First-principles data

Ni4Sb3Te2 (P-6m2) | r²SCAN | shear modulus of elasticity 23 GPa | Young's modulus of elasticity 61 GPa
silver manganese fluoride (AgMnF6) (P-1) | r2SCAN+U | shear modulus of elasticity 18 GPa | Young's modulus of elasticity 45 GPa
Ca2Co3Ga3GeRu (Pmm2) | r²SCAN | shear modulus of elasticity 34 GPa | Young's modulus of elasticity 91 GPa
calcium ruthenium germanide (Ca3Ru4Ge4) (I-43m) | r²SCAN | shear modulus of elasticity 47 GPa | Young's modulus of elasticity 123 GPa
CuCdO2 (I41/amd) | r²SCAN | shear modulus of elasticity 49 GPa | Young's modulus of elasticity 131 GPa
SrC2 (R-3m) | r²SCAN | shear modulus of elasticity 21 GPa | Young's modulus of elasticity 57 GPa
Co6Pd2C (P4/mmm) | r²SCAN | shear modulus of elasticity 75 GPa | Young's modulus of elasticity 200 GPa
Bi3SbTe6 (P21/m) | r2SCAN+rVV10 | shear modulus of elasticity 8 GPa | Young's modulus of elasticity 22 GPa
Na3Mg2Mo3O8 (I213) | r2SCAN+U | shear modulus of elasticity 83 GPa | Young's modulus of elasticity 206 GPa
zirconium chromium silicide (ZrCrSi) (P-62m), NM calculation | r²SCAN | shear modulus of elasticity 83 GPa | Young's modulus of elasticity 215 GPa
scandium tin oxide (Sc2SnO2) (I4/mmm) | r²SCAN | shear modulus of elasticity 32 GPa | Young's modulus of elasticity 84 GPa
Ag2GaAlS4 (I-4) | r²SCAN | shear modulus of elasticity 20 GPa | Young's modulus of elasticity 55 GPa
BiMnO3 (bismuth manganese trioxide) (P2_1/m) | r2SCAN+U | shear modulus of elasticity 43 GPa | Young's modulus of elasticity 110 GPa
zinc iron technetium oxide (Zn2Fe2Tc2O9) (P-3c1) | r²SCAN | shear modulus of elasticity 71 GPa | Young's modulus of elasticity 191 GPa
chalcopyrite-type N2NaP | r²SCAN | shear modulus of elasticity 93 GPa | Young's modulus of elasticity 229 GPa
Nb12Mn3Fe (Fm-3) | GGA-PBEsol | shear modulus of elasticity 58 GPa | Young's modulus of elasticity 158 GPa